formula	symmetry	case	theory	remark	substitutional energy [eV]
orthorhombic intermetallic NiCuGa<sub>4</sub>	Fmmm, No. 69	substitutional Au on the Ni site, site fraction 1/4	PBEsol	-	0.70
monoclinic Ba<sub>2</sub>AgB<sub>2</sub>O<sub>6</sub>	C2/m, No. 12	substitutional Si on the B site, site fraction 1/6	r²SCAN+SOC	doubtful: it includes the strain energy of another functional's geometry	-0.18
2H-InAs	-	substitutional Ga on the In site, site fraction 1/18	HSE06	-	-0.07
triclinic NaBH<sub>3</sub>	P-1, No. 2	substitutional Li on the Na site, site fraction 1/12	r²SCAN+D3(BJ)-ATM	-	0.11
tetragonal intermetallic CaAuGa<sub>6</sub>	P4/mmm, No. 123	substitutional Cu on the Au site, site fraction 1/4	r²SCAN+SOC	doubtful: it includes the strain energy of another functional's geometry	0.40
tetragonal calcium lanthanum palladium phosphide CaLaPd<sub>5</sub>P<sub>2</sub>	P4/mmm, No. 123	substitutional Sr on the La site, site fraction 1/4	PBEsol	-	0.81
orthorhombic CuSbSnS<sub>4</sub>	Imma, No. 74	substitutional Ti on the Sn site, site fraction 1/4	r²SCAN+SOC	-	-3.29
rhombohedral intermetallic Ba<sub>8</sub>Sr<sub>6</sub>Ir	R-3, No. 148	substitutional Rb on the Ba site (12-fold site), site fraction 1/16	optB88-vdW	doubtful: it includes the strain energy of another functional's geometry	0.10
D019 WCo<sub>3</sub>	-	substitutional Al on the Co site, site fraction 1/18	BEEF-vdW	doubtful: it includes the strain energy of another functional's geometry	-0.12
tetragonal zinc titanium oxide Zn<sub>2</sub>TiO<sub>4</sub>	P4<sub>3</sub>22, No. 95	substitutional Hf on the Ti site, site fraction 1/4	HSE06	doubtful: it includes the strain energy of another functional's geometry	-0.99
monoclinic AsTe<sub>2</sub>	C2/m, No. 12	substitutional Cl on the Te site (3-fold site), site fraction 1/24	LDA	-	-0.99
trigonal hafnium niobium carbide Hf<sub>2</sub>NbC<sub>3</sub>	P-3m1, No. 164	substitutional Ti on the Nb site, site fraction 1/4	LDA	doubtful: it includes the strain energy of another functional's geometry	-0.50
Hf7C3	R-3m	Y substituting for Hf (site 4 of 4), 1 in 28	PET-OMat-S (machine-learned potential)	-	0.95
MoAl4	Cm	Bi substituting for Al (site 4 of 7), 1 in 24	r²SCAN+D3(BJ)	-	1.40
tetragonal intermetallic MgZn<sub>2</sub>Al<sub>2</sub>	I4/mmm, No. 139	substitutional Ni on the Zn site, site fraction 1/10	PBEsol	-	-0.71
orthorhombic indium gallium antimonide In<sub>5</sub>Ga<sub>2</sub>Sb<sub>7</sub>	F222, No. 22	substitutional Hg on the In site (site 3 of 3), site fraction 1/15	SevenNet-0 (machine-learned potential)	-	0.16
tetragonal cobalt hafnium silicide Co<sub>2</sub>HfSi<sub>2</sub>	I4/mmm, No. 139	substitutional Sb on the Co site, site fraction 1/10	r²SCAN+rVV10	-	4.53
Mg3Cd4S6Se	Cm	Cl substituting for S (site 2 of 6), 1 in 12	SevenNet-0+D3(BJ) (machine-learned potential)	-	-0.46
monoclinic Y<sub>4</sub>PtSe<sub>2</sub>S	P2/m, No. 10	substitutional La on the Y site (next to 2 Pt, 1 S and 3 Se), site fraction 1/16	PET-OMAD-S (machine-learned potential)	-	-0.01
orthorhombic strontium copper oxide Sr<sub>2</sub>Cu<sub>3</sub>O<sub>5</sub>	Cmmm, No. 65	substitutional Ag on the Cu site (site 1 of 2), site fraction 1/12	PET-MAD-S 1.6 (machine-learned potential)	-	1.03
Mn3SnGe2	P6/mmm	Pb substituting for Sn, 1 in 6	PET-OMat-S (machine-learned potential)	-	0.70
Ca2CuO3	Immm	Ga substituting for Cu, 1 in 5	r2SCAN	-	-0.95
tetragonal intermetallic Nb<sub>3</sub>Ir<sub>4</sub>Zn	P4/mmm, No. 123	substitutional Ru on the Ir site (next to 4 Ir and 8 Nb), site fraction 1/16	r2SCAN	-	0.89
rhombohedral TaTe<sub>2</sub>H	R3m, No. 160	substitutional Br on the Te site (site 2 of 2), site fraction 1/32	HSE06+D3(BJ)	doubtful	0.90